Calculated properties

Crystal, Symmetry, Theory, Remark, Result
Sc2Sr3O5Cl2, I4/mmm, r2SCAN, without LO-TO splitting, top optical phonon 764 cm⁻¹
K5Mo4O14F, C2/c, HSE06, -, calculated least direct gap 5.28 eV